Formula, Case, Functional, Remark, Arrhenius E_a of the reaction from the adsorbed state at 400 °C [eV], "log10 of the surface reaction rate constant relative to the adsorbed state, k in s⁻¹, T = 400 °C", "log10 of the gross forward rate per site in s⁻¹ at 400 °C, not corrected for the reverse reaction"
pristine W(110), "reaction [C2H3O2]* + WF6 → F* + [C2H3O2]WF5* at a full inhibitor layer of acetic acid (bound by AcOH → C2H3O2* + ½ H2; 7.4 per nm²), less one molecule per cell,, 1.48 nm² cell, gas at 10 Pa", transition-state theory on optB88-vdW//r²SCAN+rVV10, "not checked against measurements; a higher saddle may lie on the way; an unconfirmed saddle; the adsorbed precursor is ionized, so this holds only at about one per cell; with estimated vibrations", 2.89, -10.6, -14.6